{"formula": "monoclinic KNa₂BiO₄ (110)", "sg": "#12", "xc": "band alignment in G0W0 (on r²SCAN's bands)", "IP (G0W0) [eV]": 5.71, "depth of the G0W0 quasiparticle conduction band edge below the vacuum level [eV]": 2.61, "CBM energy above the H⁺/H₂ redox level at pH 7 (G₀W₀) [eV]": 1.41, "G0W0 driving force for oxygen evolution at pH 7 [eV]": 0.46, "limiting driving force for water splitting at pH 7 on the most stable surface (G0W0) [eV]": 0.46}
{"formula": "MgNiIn4Al4F30", "sg": "P-1", "case": "(11-2) surface", "xc": "band alignment in G0W0 (on r²SCAN's bands)", "remark": "about 0.9 eV more on a face of like energy", "IP (G0W0) [eV]": 12.30, "depth of the G0W0 quasiparticle conduction band edge below the vacuum level [eV]": 6.82}
{"formula": "orthorhombic Al₄CO₄ (100)", "sg": "#36", "xc": "band alignment in G0W0 (on r²SCAN's bands)", "IP (G0W0) [eV]": 8.28, "depth of the G0W0 quasiparticle conduction band edge below the vacuum level [eV]": 2.01}
{"formula": "trigonal TmMgScCS₂ (01-12)", "sg": "#156", "case": "against: TiO2", "xc": "G0W0 from r²SCAN, with the vacuum from r²SCAN", "remark": "4f levels left out", "IP (G0W0) [eV]": 4.87, "depth of the G0W0 quasiparticle conduction band edge below the vacuum level [eV]": 3.45}
{"formula": "monoclinic Zn₃TeO₄F₄ (010)", "sg": "#13", "xc": "band alignment in G0W0 (on r²SCAN's bands)", "remark": "about 0.3 eV more on a face of like energy", "IP (G0W0) [eV]": 9.61, "G0W0 electron affinity of the most stable surface [eV]": 5.20}
{"formula": "trigonal Ga₂AlS₄ (0001)", "sg": "#164", "xc": "band alignment in G0W0 (on r²SCAN's bands)", "IP (G0W0) [eV]": 8.65, "G0W0 electron affinity of the most stable surface [eV]": 5.67}
{"formula": "Al2TeO6", "sg": "P42/mnm", "case": "(101) surface", "xc": "band alignment in G0W0 (on r²SCAN's bands)", "remark": "about 1.1 eV more on a face of like energy", "IP (G0W0) [eV]": 8.99, "G0W0 electron affinity of the most stable surface [eV]": 3.64}
{"formula": "rhombohedral Ba₂PF (0001)", "sg": "#166", "xc": "band alignment in G0W0 (on r²SCAN's bands)", "IP (G0W0) [eV]": 3.23, "G0W0 electron affinity of the most stable surface [eV]": 1.14}
{"formula": "tetragonal NaMg₂AlTe₄ (101)", "sg": "#121", "case": "against: water", "xc": "band alignment in G0W0 (on r²SCAN's bands)", "remark": "about 0.3 eV more on a face of like energy", "IP (G0W0) [eV]": 6.82, "depth of the G0W0 quasiparticle conduction band edge below the vacuum level [eV]": 2.95, "G0W0 driving force for oxygen evolution at pH 7 [eV]": 1.57}
{"formula": "Zn2Sb(BO3)3", "sg": "C2/c", "case": "(100) surface", "xc": "band alignment in G0W0 (on r²SCAN's bands)", "IP (G0W0) [eV]": 9.33, "G0W0 electron affinity of the most stable surface [eV]": 4.09}
{"formula": "rhombohedral (H₃O)HgF₃ (11-20)", "sg": "#161", "xc": "band alignment in G0W0 (on r²SCAN's bands)", "IP (G0W0) [eV]": 9.99, "G0W0 electron affinity of the most stable surface [eV]": 4.96}
{"formula": "β-PbO", "sg": "Pbcm", "case": "(001) surface, atoms: as cut, against: water", "xc": "band alignment in G0W0 (on r²SCAN's bands)", "IP (G0W0) [eV]": 6.04, "depth of the G0W0 quasiparticle conduction band edge below the vacuum level [eV]": 2.93, "CBM energy above the H⁺/H₂ redox level at pH 7 (G₀W₀) [eV]": 1.10, "G0W0 driving force for oxygen evolution at pH 7 [eV]": 0.78, "G0W0 limiting driving force for water splitting at pH 7 [eV]": 0.78}
{"formula": "monoclinic TiNb₆MoO₂₀ (100)", "sg": "#6", "xc": "band alignment in G0W0 (on r²SCAN's bands)", "remark": "from the mean of two faces 0.6 eV apart", "IP (G0W0) [eV]": 8.21, "G0W0 electron affinity of the most stable surface [eV]": 4.83}
{"formula": "rhombohedral LaTh₂ON₃ (0001)", "sg": "#166", "xc": "band alignment in G0W0 (on r²SCAN's bands)", "IP (G0W0) [eV]": 4.21, "G0W0 electron affinity of the most stable surface [eV]": 1.63}
{"formula": "Tm2Pt2O7", "sg": "Fd-3m", "case": "(211) surface", "xc": "band alignment in G0W0 (on r²SCAN's bands)", "remark": "a learned potential puts a cut that couldn't be used 0.56 J/m² lower; 4f levels left out", "IP (G0W0) [eV]": 6.42, "G0W0 electron affinity of the most stable surface [eV]": 3.12}
{"formula": "tetragonal Pb₂TiO₄ (001)", "sg": "#135", "case": "atoms: as cut, against: water", "xc": "band alignment in G0W0 (on r²SCAN's bands)", "IP (G0W0) [eV]": 6.01, "depth of the G0W0 quasiparticle conduction band edge below the vacuum level [eV]": 3.07, "CBM energy above the H⁺/H₂ redox level at pH 7 (G₀W₀) [eV]": 0.95, "G0W0 driving force for oxygen evolution at pH 7 [eV]": 0.76, "G0W0 limiting driving force for water splitting at pH 7 [eV]": 0.76}